DFT results

Nb-doped In2O3 (Ia-3, 6.25% of In sites substituted, 1.9×10²¹ cm⁻³), periodic neutral impurity centers of point group 2, first coordination shell of 6 O, pristine r2SCAN lattice vectors, non-SOC calculation
functional: r2SCAN
remark: not checked against measurements; another form is close in energy, and other methods may prefer it
mean energy of the second-lowest majority-spin Nb d level in the conduction band (above the valence band edge): 4.37 eV
bottom of the second-lowest majority-spin Nb d level in the conduction band (above the valence band edge): 3.89 eV
top of the second-lowest majority-spin Nb d level in the conduction band (above the valence band edge): 5.03 eV
filling of the second-lowest majority-spin Nb d level in the conduction band: 0.0 %
share on Nb of the second-lowest majority-spin Nb d level in the conduction band: 56 %

ZnO (P63mc) with Nb on 2.08% of the Zn sites (8.8×10²⁰ cm⁻³), periodic array of neutral dopants, at the undoped r2SCAN lattice, site symmetry m, no spin-orbit coupling
functional: TASK on r²SCAN geometries
remark: not checked against measurements; another form is close in energy, and other methods may prefer it; dopant states pin the Fermi level, so the carrier count is an estimate
mean energy of the second-lowest majority-spin Nb d level in the conduction band (above the valence band edge): 3.28 eV
bottom of the second-lowest majority-spin Nb d level in the conduction band (above the valence band edge): 3.26 eV
top of the second-lowest majority-spin Nb d level in the conduction band (above the valence band edge): 3.29 eV
filling of the second-lowest majority-spin Nb d level in the conduction band: 41 %
share on Nb of the second-lowest majority-spin Nb d level in the conduction band: 77 %